DFT results

Ba-Mg-Pt-Au compound BaMg$_{2}$PtAu (I4mm), (100) surface plane, 4.4 Å slab by PET-MAD-S 1.6 (machine-learned potential) → surface energy 0.8 J/m2
Ru-Rh-Pt compound RuRh$_{2}$Pt (I4/mmm), (100) surface plane, 9.5 Å slab by HISS+SOC (remark: doubtful: it includes the strain energy of another functional's geometry) → surface energy 2.9 J/m2
Au6InSn3 (Cmc21), (110) surface, 13.9 Å film by r²SCAN (remark: doubtful: it includes the strain energy of another functional's geometry) → surface energy 0.4 J/m2
Ta-W compound Ta$_{2}$W (P-3m1), (11-20) surface plane, 9.1 Å slab by r2SCAN+SOC → surface energy 2.9 J/m2